{"formula": "bare amorphous InGaZnO4", "case": "surface Zn atom (bonded to 3 O, and to Cl of the adsorbate; 1.6 Å below the adsorbate-free surface's top heavy atom) beside intact adsorbed TiCl4, coverage 0.86 per nm²", "xc": "HSE06 ΔSCF on r2SCAN+rVV10 geometries", "remark": "its lab check passed, but had no case like this; one small patch, and a learned potential made the glass; its calibration, in a metal, may not carry over", "Zn 2p3/2 binding energy (referenced to the vacuum level of the adsorbate-free surface, calibrated to one measured line) [eV]": 1027.83}